Simulation summary

TiO2 (100) [P42/mnm] with a Ca2Ge (100) overlayer by r2SCAN+rVV10 with HSE06 band edges -> valence band offset (Ca2Ge relative to TiO2) 3.45 eV, conduction band offset (Ca2Ge relative to TiO2) 0.772 eV
CsO (011) with an AlInN2 (100) [wurtzite (11-20)] overlayer by r2SCAN+rVV10 -> work of separation W_sep 0.526 J m-2, shortest film–substrate distance 2.21 Å, interfacial dipole 1.95 eV
Rh (111)–Ga2O3 (01−12) (corundum type) interface by r2SCAN+rVV10 -> interface spacing 2.00 Å
BaZrO3 (110) with an InAs (110) overlayer by r2SCAN+rVV10 -> work of separation W_sep 1.15 J m-2, shortest film–substrate distance 2.18 Å, interfacial dipole 1.24 eV
Cu3Au (111)–orthorhombic perovskite-structured YAlO3 (100) interface by r2SCAN+rVV10 -> interface spacing 2.18 Å
C2/m AlNbO4(20-1) on Fd-3m Si(110), fit 3 by r2SCAN+rVV10 with HSE06 band edges -> valence band offset (AlNbO4 relative to Si) -2.47 eV, conduction band offset (AlNbO4 relative to Si) 1.53 eV
AgAlSe2 (101) with a Mo2N (001) overlayer by r2SCAN+rVV10 (remark: this method failed a lab check: work of separation) -> work of separation W_sep 1.61 J m-2
Y6C3Se2 [C2/m] by DFT (r2SCAN) -> shear modulus 58 GPa, elastic modulus (E) 142 GPa
InAs/Ga0.8125Al0.1875Sb heterostructure on AlSb(001) by HSE06 + SOC -> conduction band offset (Ga0.8125Al0.1875Sb relative to InAs) 0.959 eV, valence band offset (InAs relative to Ga0.8125Al0.1875Sb) -0.444 eV, computed band gap Eg of InAs 0.175 eV, computed band gap Eg of Ga0.8125Al0.1875Sb 0.691 eV
cubic BN (110) with a GaSb (110) overlayer by r2SCAN+rVV10 with HSE06 band edges -> valence band offset (GaSb relative to BN) 2.28 eV, conduction band offset (GaSb relative to BN) -2.90 eV
1L-ZrSeS/1L-WSe2 by r2SCAN+rVV10 with HSE06 band edges -> conduction band offset (ZrSeS relative to WSe2) -1.32 eV
Mo2B (001)/K2Te (110) interface by r2SCAN+rVV10 with HSE06 band edges (remark: this method failed a lab check: a barrier's change between two metals on one substrate) -> Schottky barrier Φn 0.192 eV, Schottky barrier Φp 2.59 eV
InAs (111)A with an Y5Ge3 (0001) overlayer by r2SCAN+rVV10 (remark: this method failed a lab check: work of separation) -> work of separation W_sep 2.25 J m-2
Ti6O (0001)/hexagonal MoS2 (0001) interface by r2SCAN+rVV10 with HSE06 band edges (remark: this method failed a lab check: a barrier's change between two metals on one substrate) -> Schottky barrier Φn 0.699 eV, Schottky barrier Φp 0.747 eV
Cu3Au (111)–W-ended tungsten carbide-structured WC (0001) interface by r2SCAN+rVV10 -> work of separation W_sep 3.84 J m-2, Wad (capped at 2γ_metal) 3.26 J m-2, contact angle θ 0 °, interface spacing 2.25 Å
Fm-3m Ag(111) on Fddd Ag2SO4(001) by r2SCAN+rVV10 with HSE06 band edges (remark: this method failed a lab check: a barrier's change between two metals on one substrate) -> Schottky barrier Φn 1.45 eV, Schottky barrier Φp 1.72 eV
WS2 on ZrS2 by r2SCAN+rVV10 -> Eb 15.7 meV/Å², interlayer separation 3.37 Å, interfacial dipole -0.0568 eV
β-Al0.5In0.5GaO3/β-Al0.75Ga1.25O3 on β-Ga2O3(010) by a dielectric-dependent hybrid + SOC (remark: this method failed a lab check: barrier for holes) -> valence band offset (β-Al0.5In0.5GaO3 relative to β-Al0.75Ga1.25O3) 0.212 eV
Bi2TeO6 (010) with an Ir3Si (001) overlayer by r2SCAN+rVV10 (remark: this method failed a lab check: work of separation) -> work of separation W_sep 2.66 J m-2
SrCaSn (100) with a BAs (110) overlayer by r2SCAN+rVV10 with HSE06 band edges -> valence band offset (BAs relative to SrCaSn) -0.714 eV, conduction band offset (BAs relative to SrCaSn) 0.421 eV
Sb2S3 (101) with a Ni2Si (100) overlayer by r2SCAN+rVV10 -> shortest film–substrate distance 2.14 Å, interfacial dipole -0.548 eV
MoTe2 on PtSeTe by r2SCAN+rVV10 -> Eb 15.6 meV/Å², interlayer separation 3.87 Å, interfacial dipole -0.0617 eV
Bi4Ge3O12 (100) with a HfN (100) overlayer by r2SCAN+rVV10 -> shortest film–substrate distance 1.91 Å
Fm-3m LaTe(100) on I-42m Cu2ZnGeS4(001) by r2SCAN+rVV10 -> shortest film–substrate distance 2.59 Å, interfacial dipole -1.75 eV